First-principles data

We ran ωB97M-V/C-PCM//B3LYP-D4 on the rupture of the Si–N linkage of SiF3–NHSiH3 (a molecular model of silicon nitride) by H3PO4 and H3O⁺ acting together in water (microsolvated by 3 additional H2O, c(preassociated etchant) = 1 mol/L, associative path) (remark: this method missed its lab check) and found that its Gibbs free energy of TS4 (Si–N cleavage and H transfer) relative to the separated reactants at 25 °C is 39.8 kJ/mol and its ΔG of the product complex vs. separated reactants (25 °C) is -26.7 kJ/mol.

When a vanadium substitutional on Hf in hafnon (HfO4Si) (charge -1, spin 1, about Cs symmetry, nucleus: O with 1 Si at 1.62 Å, 1 Hf at 2.10 Å and 1 V at 2.28 Å, 2.28 Å from the atom with the most spin) is calculated with r2SCAN on HSE06 geometries, the integrated spin magnetization in the atom's Voronoi volume is -0.008 electrons.

We ran r2SCAN with a full core hole on an O atom (neighbours Zn at 1.92 Å (which has 4 O), Zn at 2.06 Å (4 O), In at 2.13 Å (5 O), In at 2.37 Å (6 O); 2.03 Å from the defect) at an O vacancy (charge +2; the missing O was bonded to 1 In and 3 Zn; nearest metals Zn at 2.2 Å, In at 2.2 Å, Zn at 2.3 Å, Zn at 2.3 Å and In at 2.8 Å) in non-crystalline In–Ga–Zn oxide with [In]:[Ga]:[Zn] = 5:1:3 (smeared by 1 eV, energy axis anchored to the peak position measured for ZnO) (remark: not checked against measurements; a learned potential made the glass) and found that its peak absorption cross section at the oxygen K edge (1st peak out of 3) is 1.12 Mb, its σ_abs at O K-edge peak 2 of 3 is 0.90 Mb and its O K-edge XAS peak height (absolute cross section, 3rd of 3 peaks) is 0.35 Mb.

We ran RPBE on diffusion of the interstitial B in bulk fluorite CoSi2 (remark: not checked against measurements; the defect's lowest form includes an antisite, and might come apart; a path might leave an antisite behind; some host atoms leave their sites in the lowest form) and found that its E_mig is 2.08 eV.

When fluorine transfer from adsorbed HfF2 to the Si-terminated HfSi(210) surface (b < c < a setting) to form adsorbed HfF is calculated with optB88-vdW//rev-vdW-DF2 (remark: the same calculation in rev-vdW-DF2 missed its lab check; the barrier may be too low, as DFT didn't follow the whole path), the intrinsic activation energy of the surface step, from the adsorbed reactant is 1.63 eV.

When interstitial O in amorphous In-Ga-Zn oxide (In:Ga:Zn = 2:3:1) (at a site where it rests at charge 0 as a peroxide ion, with O bonded to Ga at 2.09 Å, In at 2.26 Å, In at 2.42 Å, and O bonded to In at 2.18 Å, In at 2.28 Å) is calculated with HSE06 (relaxed in HSE06) (remark: a learned potential made the glass; not checked against measurements, and a related check on crystals missed; one site in one model; includes a lasting rearrangement of the glass), the E(0/2-) - E_VBM is 1.64 eV.

We ran DD-r2SCAN on the C_O defect in hexagonal La2O3 in P-3m1 (M_tot = 1 μ_B at q = +5, M_tot = 0 μ_B at q = +4, metastable state at q = +4) (remark: one charge is never the lowest (negative U); an unsure charge correction; the host also self-traps holes; such barriers missed their lab check, and real ones can be far lower) and found that its Marcus barrier for valence-band hole capture by the +4 charge state is 0.30 eV.

When interstitial O in amorphous InGaZnO4 (mean over sites) is calculated with HSE06 + transition-state theory with r2SCAN prefactors (remark: a learned potential made the glass; not checked against measurements; it may sooner change its charge at most sites; a lower hop is often missed), the log10 of the lowest-barrier hop rate per second, charge 0, O-O bond passing to another pair of O, at 100 °C is -4.7, the log10 of the lowest-barrier hop rate per second, charge 0, O-O bond passing to another pair of O, at 250 °C is 0.4 and the log10 of the lowest-barrier hop rate per second, charge 0, O-O bond passing to another pair of O, at 400 °C is 3.2.

When CF4 on a Ge(100)-(2×1) slab whose dimer atoms each carry one Cl (not dissociated, surface concentration 0.78E14 cm-2) is calculated with r2SCAN+rVV10, the surface deformation energy is 0.00 eV, the deformation energy of the adsorbate is 0.00 eV, the interaction energy of adsorbate and substrate frozen in their adsorbed geometries is -0.15 eV, the nonlocal dispersion contribution to the adsorption energy is -0.11 eV, the zero-point vibrational energy difference upon adsorption is 0.01 eV and the highest adsorbate harmonic frequency is 1240 cm⁻¹.

We ran r2SCAN on HSE06 geometries on Bi on Si's site in β-Si3N4 in P63/m (charge 0, spin 1/2, about Cs symmetry, nucleus: Si with 4 N at 1.67 to 1.75 Å, 1.67 Å from the atom with the most spin, mean of 2 alike) (remark: this charge is never the stable one) and found that its integrated spin magnetization in the atom's Voronoi volume is 0.004 electrons.

We ran PBE0-D3(BJ) on r2SCAN+rVV10 geometries on the reaction Ge-S + NH3 → Ge-NH2 + H-S of one molecule with one Ge-S bond in glassy GeS2 (one scissile bond of 2.15 Å selected for a low-lying transition state, with 3 S around the target Ge and 2 Ge around the leaving S, whose other bond is at 105° to it) (remark: a learned potential made the glass; the highest of 2 saddles) and found that its computed Eg (Γ point, TS) is 3.01 eV.

We ran RPBE on a single Pd atom adsorbed on TiN(111) with a complete O overlayer at the bulk-continuation N sites (remark: the same calculation in r2SCAN+rVV10 missed its lab check on metal adatoms; an idealized termination) and found that its adatom adsorption energy, E_ads = E(slab+atom) − E(slab) − E(atom) is -0.852 eV.

We ran LC-ωPBE-D3(BJ)/SMD//B3LYP-D4 with no outer waters on the aqueous conversion of [Cd(C2H8N2)(OH)(H2O)2]⁺ (distorted trigonal bipyramidal, singlet, ligand bound by 2 amine N) to [Cd(C2H8N2)(OH)]⁺ (trigonal planar, singlet, ligand bound by 2 amine N) (balanced by liquid water; ligand, in any protonation state: ethylenediamine) (remark: not checked against measurements) and found that its standard Gibbs energy change at 25 °C is 5.9 kJ/mol.

When the reaction TiCpCl3* → TiCl3* + (Cp)* on Al-terminated γ-TiAl(110) precovered with 6.6 H per nm² (simulation cell of 1.37 nm² in the surface plane) is calculated with RPBE//rev-vdW-DF2 (remark: counts from the reactant's rearranged layer; the top may be too high, as its layer is in a higher form than the reactant's; DFT didn't follow the whole path; it binds differently on the clean surface; the clean surface's value is doubtful), the ΔΔE_TS (covered − clean, each vs. gas phase) is -0.79 eV.

When Mg on Si's site next to interstitial F in 4H-SiC in P63mc (4H polytype, charge +1, spin 1, on the quasi-cubic site of Si, about Cs symmetry, nucleus: Mg with 1 F at 1.78 Å, 4 C at 2.03 to 2.23 Å and 3 Si at 2.55 to 2.58 Å, part of the defect, 2.12 Å from the atom with the most spin) is calculated with DD-PBE0 on HSE06 geometries (remark: the isotropic part lacks core polarization), the ²⁵Mg isotropic hyperfine coupling constant is 4.41 MHz and the anisotropic ²⁵Mg hyperfine coupling constant b (A∥ = a + 2b) is 1.67 MHz.

We ran rev-vdW-DF2 on the reaction Ru(tmm)(CO)3* → Ru(tmm)(CO)2* + CO* on Ru(10-15) precovered with 2.4 tmm per nm² (1.69 nm² cell, tmm: trimethylenemethane) (remark: this method missed its lab check on clean surfaces' barriers; the clean surface's value is doubtful) and found that its ΔΔE_TS (covered − clean, each vs. gas phase) is 1.40 eV.

We ran PBE0-D3(BJ)/SMD//B3LYP-D4 on the aqueous Si(GeH3)2(OH)-GeH3 + HF + H3O⁺ reaction (Si–Ge cleavage, SiGe cluster model) (3 additional explicit water molecules, 1 M preassociated etchant, alternative associative pathway, not the lowest path found) (remark: this method missed its lab check; ωB97M-V's barriers for Ge and SiGe are far above those from measured etch rates) and found that its effective activation Gibbs energy at 25 °C (maximum rise above the lowest preceding minimum, reactants included) is 110.5 kJ/mol.

We ran r2SCAN molecular dynamics on the recoil ejection of SiI from the surface of hydrogen-terminated silicon (111) surface (one H per topmost atom) after replacing 5.2 hydrogen atoms per square nanometer with iodine (kick along the outward normal to the group SiI as a whole, which has 3 Si-Si bonds to the surface and whose Si lies 2.45 Å below the highest atom, 1.15 nm² cell at 0 K, one trajectory after a recoil of 29.17 eV, the departing fragment being the kicked atoms with any ligands that hung on them, less any that have broken away) and found that its sphere-projected magnetic moment of the leaving fragment at 64.91 fs is 0.13 μ_B, its sphere-projected magnetic moment of the leaving fragment at 74.87 fs is 0.07 μ_B and its sphere-projected magnetic moment of the leaving fragment at 124.79 fs is 0.50 μ_B.

When an N atom (in a molecule with no bond to the surface; bonded to N and 2 C; accepting an H bond from O) of intact adsorbed Me2NNH2 on (101) face of alpha-cristobalite SiO2 carrying 4.9 hydroxyls per square nanometre as single silanols (coverage 0.61 × 10¹⁴ cm⁻²) is calculated with HSE06 ΔSCF on r2SCAN+rVV10 geometries (remark: not checked against measurements), the core-level N 1s binding-energy shift (relative to N bonded to N and 2 C in gaseous Me2NNH2) is 0.97 eV.

We ran r2SCAN+rVV10 on a free-standing (100) slab of antipolar orthorhombic (Pbca) HfO2 with 6 cation layers (indices based on a 10.0 × 5.2 × 5.0 Å unit cell, F substituted for 2 O per 26 Å² on each face, 2 F per O removed) (remark: not checked against measurements; the bare film is only metastable) and found that its surface reaction energy for HF on the bare film, per O swapped for 2 F with H2O eliminated (negative if downhill) is -2.726 eV and its change in ionization potential relative to the bare film (from the bulk VBM, averaged over both surfaces) is -0.09 eV.

We ran HSE06-D3(BJ) on r2SCAN+rVV10 geometries on a bilayer of ZrSSe (Se-Zr-S from the bottom) on SnS2 midway between AbC AcB and AbC BaC stacking (sites lettered from the bottom, anions in capitals, strained to a common lattice) (remark: not checked against measurements; sensitive to the layer spacing, which this method didn't relax) and found that its stacking energy with respect to AbC AcB is 15.75 meV per unit cell.

When the Mo_i defect in α-Al2O3 (μ_tot(q = -1) = 1 μB, μ_tot(q = -2) = 0 μB) is calculated with HISS (remark: one charge is never the lowest (negative U); such values missed their lab check), the vertical emission energy for radiative electron capture at charge state -1 is 0.81 eV, the vertical excitation energy from the defect level to the CBM, initial charge state -2 is 3.05 eV, the vertical luminescence energy for valence-band hole capture, initial defect charge -2 is 6.40 eV and the vertical optical transition energy for hole ionization at q = -1 is 8.63 eV.

When a free-standing (001) film of 8 cation layers cut from polar orthorhombic (Pca21) ZrO2 (polar axis c, with 2 H2O taken up on each face per 27 Å² cell, faces named by its polarization as cut) is calculated with PBEsol on r2SCAN+rVV10 geometries (remark: not checked against measurements; the film left that phase as it relaxed, and what it became depends on the search), the surface excess energy per unit area relative to the parent crystal and gaseous H2O at 0 K, averaged over both sides is -0.275 J m-2 and the E − E_ref (ref.: bulk monoclinic P21/c with isolated H2O at 0 K) is -5.1 meV per cation.

When Si migration by the interstitial mechanism in ZrB2 in P6/mmm is calculated with r2SCAN (remark: not checked against measurements; may not be converged with the cell's size; a lower path may be missing), the solution energy at the highest saddle point, relative to bulk Si is 11.77 eV.

We ran DLPNO-CCSD(T)/CBS//B3LYP-D4 plus ωB97M-V/SMD solvation with no outer waters on [Pt(OH)4(H2O)2](aq) + C2H2O4 ⇌ [Pt(C2O4)(OH)2(H2O)2](aq) + 2 H2O (ligand, in any protonation state: oxalate) (remark: not checked against measurements, and ωB97M-V/SMD's mean absolute error on binding constants is 9.3 log units) and found that its log Keq at 25 °C is 14.6.

We ran r2SCAN on an O atom (bonded to 3 Ga; 2.57 Å from the defect) at interstitial H (charge -1; as H on metal; nearest metals Ga at 1.5 Å, Zn at 2.1 Å, Ga at 2.7 Å, Zn at 2.9 Å and Ga at 3.1 Å) in gallium zinc oxide (amorphous, 1 Ga per 1 Zn) (remark: such values missed their lab check; a learned potential made the glass; usually not the lowest form at this charge) and found that its C_Q (e²qQ/h) of ¹⁷O is 5.46 MHz and its ηQ is 0.47.

When the reaction Al(CH3)2* + H* → AlCH3* + CH4(g) (elimination from an adsorbed fragment; the group's CH3 leaves with the other site's H) at two bonded surface atoms (Al-H and N-Al(CH3)2) on otherwise clean AlN(10-10) (periodic cell with a 1.23 nm² cross section) is calculated with r2SCAN+rVV10 (remark: the saddle covers only a later part of the step; the surface rearranged as it relaxed; charges from the smooth valence density), the Bader charge QB (reacting H, TS) is -0.20 e and the Bader charge QB (reacting C, TS) is -0.55 e.

When Si_Hf-O_i in HfO4Zr in Pc (polar orthorhombic phase, Hf and Zr in alternate (001) planes, charge -1, spin 1/2, about C1 symmetry, nucleus: O with 1 O at 1.98 Å, 1 Hf at 2.04 Å and 2 Zr at 2.16 to 2.20 Å, 1.98 Å from the atom with the most spin) is calculated with HSE06 (remark: this charge is never the stable one), the ¹⁷O principal hyperfine coupling constant (smallest in magnitude) is 12.5 MHz, the ¹⁷O A-tensor eigenvalue of intermediate magnitude is 13.3 MHz, the ¹⁷O HFC principal value Aii (greatest in magnitude) is -218 MHz and the core-polarization contribution to the ¹⁷O isotropic hyperfine coupling constant is 66.4 MHz.

We ran LAK on r2SCAN geometries on α-Ga2O3 (R-3c) with Cl on 2.08% of the O sites (1.3×10²¹ cm⁻³) (periodic array of neutral dopants, at the undoped r2SCAN lattice, no spin-orbit coupling) (remark: not checked against measurements) and found that its ΔE_VBM (doped minus undoped, host cores aligned) is -0.024 eV, its spectral weight retained by the valence band edge is 96 %, its Cl contribution to the valence band maximum is 1.5 %, its shift of the conduction band minimum on doping, referenced to the host atomic cores is 0.015 eV, its conduction-band-edge spectral weight after doping is 98 % and its Cl share of the CB edge is 0.9 %.

We ran HSE06 on Ge_Y-Va_O in cubic O3Y2 in Ia-3 (minimum-energy configuration at every charge state) (remark: not checked against measurements) and found that its lowest principal elastic dipole moment at charge +1 and EF = Ev (positive sign: defect expands the lattice) is -9.4 eV, its intermediate principal component of the defect elastic dipole in charge state +1, Fermi energy at the valence-band maximum, positive for a defect that expands the host is -5.1 eV and its highest principal component of the elastic dipole tensor, P_max (charge state +1, Fermi level at the valence band maximum, positive for expansion of the host) is -2.6 eV.

We ran r2SCAN on an O vacancy near the interface of amorphous Y2O3 on amorphous SiO2 (4.3 Å into the amorphous Y2O3 from interface 1, at a site bonded to 3 Y, Fermi level at the VBM of amorphous Y2O3, against O2 molecules) (remark: one site in one model; not checked against measurements) and found that its formation energy for a defect charge of +1 is 3.01 eV and its formation energy for a defect charge of 0 is 6.65 eV.

We ran r2SCAN ΔSCF on r2SCAN+rVV10 geometries on an Al atom (bonded to C and Cl, and to 3 Co of the surface) of intact adsorbed AlMe2Cl on adsorbate-free Co(0001) (coverage 1.19 × 10¹⁴ cm⁻²) (remark: its lab check passed, but had no case like this; partly dissociated, with a bond stretched by over 18%; its calibration, in a metal, may not carry over; at best metastable, as a reacted form is lower) and found that its Al 2p3/2 core-level binding energy relative to EF (calibrated against one experimental peak) is 73.16 eV.